ordinary-density a-SiO2 constructed with a bond-switching algorithm, one HF molecule, at one cell's bottleneck, in a ring of 7 Si and 7 O atoms, centred 2.41 Å from the nearest atom of the undisturbed glass, closest contact H to O 1.66 Å, at the transition state / r2SCAN+rVV10 (remark: the glass is a bond-switching model) / net AIM charge on the molecule -0.04 e / intramolecular bond length 0.950 Å / Δr_max of the host atoms 0.24 Å / distortion energy of the glass matrix 0.13 eV